DFT results

Mo (molybdenum) (space group Im-3m, #229), freestanding (100) thin film (t = 0.16 nm), 1-atomic-layer slab, [001] transport direction, 300 K
functional: r²SCAN
remark: not checked against measurements; the relaxation wasn't fully converged; magnetic here, unlike the bulk, perhaps spuriously
ballistic conductance per unit width: 3.76 G₀/nm
Sharvin conductance per unit cross section G_Sh/A: 1.85 ×10¹⁵ S/m²
area-normalized ballistic conductance relative to bulk: 1.50
conductivity relative to bulk at the same constant relaxation time: 1.19
majority-spin fraction of the ballistic conductance: 72 %

Ir (iridium) (space group Fm-3m, #225), freestanding (110) thin film (t = 2.32 nm), [1-10] transport, 17 ML slab, 300 K
functional: PBEsol + non-self-consistent spin-orbit coupling on rescaled r2SCAN geometries
remark: not checked against measurements
ballistic conductance per unit width: 42.3 G₀/nm
Sharvin conductance per unit cross section G_Sh/A: 1.42 ×10¹⁵ S/m²
area-normalized ballistic conductance relative to bulk: 0.732
conductivity relative to bulk at the same constant relaxation time: 0.553

Os (osmium) (space group P6_3/mmc, #194), freestanding (0001) thin film (t = 0.86 nm), [11-20] transport, 4 ML slab, 300 K
functional: PBEsol + non-self-consistent spin-orbit coupling on rescaled r2SCAN geometries
remark: not checked against measurements
ballistic conductance per width G/W at -0.2 eV relative to the Fermi level: 16.3 G₀/nm
ballistic conductance per width G/W at -0.1 eV relative to the Fermi level: 15.9 G₀/nm
ballistic conductance per width G/W at +0.1 eV relative to the Fermi level: 15.9 G₀/nm
ballistic conductance per width G/W at +0.2 eV relative to the Fermi level: 15.8 G₀/nm

IrAl (space group Pm-3m, #221), freestanding (110) thin film (t = 0.42 nm), [001] transport, 2 ML slab, 300 K
functional: r²SCAN
remark: not checked against measurements
ballistic conductance per width G/W at -0.2 eV relative to the Fermi level: 6.41 G₀/nm
ballistic conductance per width G/W at -0.1 eV relative to the Fermi level: 6.10 G₀/nm
ballistic conductance per width G/W at +0.1 eV relative to the Fermi level: 5.39 G₀/nm
ballistic conductance per width G/W at +0.2 eV relative to the Fermi level: 5.31 G₀/nm

MoP (molybdenum phosphide) (space group P-6m2, #187), freestanding (11-20) thin film (t = 1.78 nm), [0001] transport, 11 ML slab, 300 K
functional: r²SCAN
remark: not checked against measurements; magnetic here, unlike the bulk, perhaps spuriously; functionals differ widely on its moments
ballistic conductance per width G/W at -0.2 eV relative to the Fermi level: 10.9 G₀/nm
ballistic conductance per width G/W at -0.1 eV relative to the Fermi level: 10.5 G₀/nm
ballistic conductance per width G/W at +0.1 eV relative to the Fermi level: 12.5 G₀/nm
ballistic conductance per width G/W at +0.2 eV relative to the Fermi level: 12.9 G₀/nm

MoSi2 (molybdenum disilicide) (space group I4/mmm, #139), freestanding (001) thin film (t = 0.78 nm), atomic layers: 6, termination: Si on Mo (both surfaces), as-cut outer layer spacing: 1.29 Å, adsorbate: H (ordered, top surface), coverage: 9.7 atoms/nm², temperature: 300 K, current direction: [010]
functional: r²SCAN
remark: not checked against measurements
ballistic conductance per unit width: 5.84 G₀/nm
Sharvin conductance per unit cross section G_Sh/A: 0.579 ×10¹⁵ S/m²
area-normalized ballistic conductance relative to bulk: 5.35
conductivity relative to bulk at the same constant relaxation time: 3.29

CoSi2 (space group Fm-3m), free-standing 0.75 nm thick (110) film, 4 atomic layers, with 5 O atoms/nm² adsorbed in an ordered layer on the top face, 300 K, current along [001]
functional: PBEsol on rescaled r2SCAN geometries
remark: not checked against measurements
ballistic conductance per unit width: 5.15 G₀/nm
Sharvin conductance per unit cross section G_Sh/A: 0.531 ×10¹⁵ S/m²
area-normalized ballistic conductance relative to bulk: 0.659
conductivity relative to bulk at the same constant relaxation time: 0.318
G_bal/G_bal,clean along the same crystal direction: 0.791

WSi2 (space group I4/mmm), free-standing 1.19 nm thick (101) film, 12 atomic layers, both faces Si-terminated and cut 0.99 Å above the next W layer, 300 K, current along [010]
functional: r²SCAN
remark: not checked against measurements
ballistic conductance per width G/W at -0.2 eV relative to the Fermi level: 9.08 G₀/nm
ballistic conductance per width G/W at -0.1 eV relative to the Fermi level: 8.37 G₀/nm
ballistic conductance per width G/W at +0.1 eV relative to the Fermi level: 6.77 G₀/nm
ballistic conductance per width G/W at +0.2 eV relative to the Fermi level: 5.39 G₀/nm